[r²SCAN] amorphous mixed oxide of indium, gallium and zinc in the atomic proportions 2:1:1, O atom (bonded to 1 Ga and 3 Zn; 3.65 Å from the defect) at interstitial H (charge +1; as a hydroxyl; nearest metals Zn at 2.5 Å, Ga at 2.5 Å, In at 2.6 Å, Ga at 2.7 Å and In at 2.8 Å) (remark: such values missed their lab check; a learned potential made the glass): C_Q(¹⁷O) = 3.65 MHz, asymmetry parameter η of the electric field gradient tensor = 0.21
[r²SCAN] low-density amorphous InGaZnO4 (4.75 g/cm³), O atom (bonded to 2 In and 1 Zn; to 3 In and 1 Zn without the defect; 3.51 Å from the defect) at an O vacancy (charge 0; the missing O was bonded to 2 In and 1 Zn; nearest metals In at 1.8 Å, Zn at 2.2 Å, In at 2.5 Å, Ga at 3.3 Å and In at 3.6 Å) (remark: such values missed their lab check; a learned potential made the glass; includes a lasting rearrangement of the glass): C_Q(¹⁷O) = 3.89 MHz, asymmetry parameter η of the electric field gradient tensor = 0.57
[LAK on r²SCAN geometries] amorphous mixed oxide of indium, gallium and zinc in the atomic proportions 3:1:2, O atom (bonded to 3 In; 2.93 Å from the defect) at an O vacancy (charge 0; the missing O was bonded to 3 In and 1 Zn; nearest metals Zn at 1.6 Å, In at 1.9 Å, In at 2.5 Å, In at 2.9 Å and In at 3.1 Å) (remark: such values missed their lab check; a learned potential made the glass; it may ionize in a larger cell): C_Q(¹⁷O) = 5.16 MHz
[r²SCAN with semicore states] am-Ga2O3, O atom (bonded to 4 Ga at 1.93 to 2.06 Å), quenched, defect-free, sample ID 4 (remark: such values missed their lab check; a learned potential made the glass; the sign means little, as η is near 1): C_Q(¹⁷O) = -1.85 MHz
[r²SCAN] amorphous In-Ga-Zn oxide (In:Ga:Zn = 2:2:1), O atom (bonded to 1 In, 2 Ga and 1 Zn; 3.29 Å from the defect) at interstitial H (charge -1; as H on metal; nearest metals Zn at 1.6 Å, In at 2.0 Å, In at 3.3 Å, Ga at 3.4 Å and In at 3.6 Å) (remark: such values missed their lab check; a learned potential made the glass; usually not the lowest form at this charge; includes a lasting rearrangement of the glass): C_Q(¹⁷O) = 3.06 MHz, asymmetry parameter η of the electric field gradient tensor = 0.47
[r²SCAN] non-crystalline Ga-Zn oxide of metal composition Ga:Zn = 1:2, O atom (bonded to 1 Ga and 3 Zn; 3.90 Å from the defect) at interstitial H (charge +1; as a hydroxyl; nearest metals Ga at 2.4 Å, Zn at 2.5 Å, Zn at 2.5 Å, Zn at 2.6 Å and Zn at 2.8 Å) (remark: such values missed their lab check; a learned potential made the glass; includes a lasting rearrangement of the glass; the sign means little, as η is near 1): C_Q(¹⁷O) = 3.49 MHz, asymmetry parameter η of the electric field gradient tensor = 0.91
[HSE06 on r²SCAN geometries] amorphous In-Ga-Zn oxide (In:Ga:Zn = 2:1:3), O atom (bonded to 1 In and 3 Zn; 2.52 Å from the defect) at interstitial H (charge -1; as H on metal; nearest metals Zn at 1.6 Å, Zn at 1.7 Å, In at 2.9 Å, In at 3.1 Å and Zn at 3.3 Å) (remark: such values missed their lab check; a learned potential made the glass; usually not the lowest form at this charge): C_Q(¹⁷O) = -3.14 MHz
[r²SCAN] amorphous In2O3, O atom (bonded to 4 In; 1.93 Å from the defect) at interstitial H (charge +1; as a hydroxyl; nearest metals In at 2.5 Å, In at 2.5 Å, In at 2.6 Å, In at 2.7 Å and In at 2.8 Å) (remark: such values missed their lab check; a learned potential made the glass): C_Q(¹⁷O) = 1.65 MHz, asymmetry parameter η of the electric field gradient tensor = 0.44
[r²SCAN with semicore states] amorphous In-Ga-Zn oxide (In:Ga:Zn = 10:1:1), O atom (bonded to 3 In and 1 Zn at 2.09 to 2.21 Å), defect-free, quenched sample 1 (remark: such values missed their lab check; a learned potential made the glass): C_Q(¹⁷O) = 2.16 MHz
[HSE06 on r²SCAN geometries] amorphous mixed oxide of indium, gallium and zinc in the atomic proportions 3:1:1, O atom (bonded to 4 In and 1 Zn; 2.93 Å from the defect) at an O vacancy holding one H (charge +1; as H on metal; the missing O was bonded to 2 In and 2 Zn; nearest metals Zn at 1.8 Å, In at 2.2 Å, Zn at 2.6 Å, In at 3.1 Å and Ga at 3.1 Å) (remark: such values missed their lab check; a learned potential made the glass): C_Q(¹⁷O) = 2.55 MHz